Computed values

* clean TiN(100), reaction MoCl5 → MoCl4* + Cl* at a full inhibitor layer of 1,3-diisopropylimidazol-2-ylidene (bound by IiPr → C9H15N2* + ½ H2; 1.7 per nm²), A = 1.78 nm², P = 10 Pa: transition-state theory on r2SCAN+rVV10 (remark: not checked against measurements; its electronic state is in doubt; no saddle was found; the products lie above the transition state; with estimated vibrations) log10 of the forward turnover frequency in s⁻¹ at 400 °C, neglecting the reverse reaction 4.1
* wurtzite CoO(0001) with 5.7 bridging OH per nm² (a model of cobalt's native oxide), reaction HfCl4 → HfCl3* + Cl* at a full inhibitor layer of butylphosphonic acid (bound by BuPO3H2 → PC4H10O3* + H*; 2.8 per nm²), less one molecule per cell,, 1.40 nm² cell, gas at 10 Pa: transition-state theory on optB88-vdW//r2SCAN+rVV10 (remark: not checked against measurements; from a constrained structure, not a true saddle; no saddle was found; this method nearly closes the oxide's gap; with estimated vibrations) log10 of the forward turnover frequency in s⁻¹ at 250 °C, neglecting the reverse reaction 4.1
* non-crystalline RuO$_{2}$ skin on Ru(0001) carrying 3.8 OH groups per nm² (native oxide of ruthenium, modelled), reaction O-H* + Hf(NEtMe)4 → O-Hf(NEtMe)3* + HNEtMe (Hf(NEtMe)4 = tetrakis(ethylmethylamido)hafnium), A = 1.57 nm², P = 10 Pa: transition-state theory on rev-vdW-DF2//r2SCAN+rVV10 (remark: this method missed its lab check on sticking probabilities; a lower path may exist; a lower, reacted state exists; a structure isn't fully relaxed; assumes that the by-product leaves before the product settles; includes a change of the surface's moments; includes a rearrangement of the surface; its electronic state is in doubt; one patch of a glass that a learned potential made; with estimated vibrations) log10 of the forward turnover frequency in s⁻¹ at 250 °C, neglecting the reverse reaction 4.1
* bare Mo(110) slab, reaction Mo(CO)6 → Mo(CO)5* + CO* at a full inhibitor layer of acetic acid (bound by AcOH → C2H3O* + O* + ½ H2; 3.9 per nm²), less one molecule per cell,, A = 1.54 nm², P = 10 Pa: transition-state theory on rev-vdW-DF2//r2SCAN+rVV10 (remark: not checked against measurements; from a constrained structure, not a true saddle; no saddle was found; with estimated vibrations) log10 of the forward turnover frequency in s⁻¹ at 250 °C, neglecting the reverse reaction 4.2
* clean a-HfO$_{2}$ surface, reaction Hf(MeCp)2Me(OMe) → Hf(MeCp)2(OMe)* + Me* (Hf(MeCp)2Me(OMe) = methoxo(methyl)bis(methylcyclopentadienyl)hafnium), A = 1.19 nm², P = 10 Pa: transition-state theory on r2SCAN+rVV10 (remark: this method missed its lab check on sticking probabilities; crowded by its periodic images; no saddle was found; one patch of a glass that a learned potential made; the adsorbed molecule has a nearly broken bond) log10 of the forward turnover frequency in s⁻¹ at 250 °C, neglecting the reverse reaction 4.1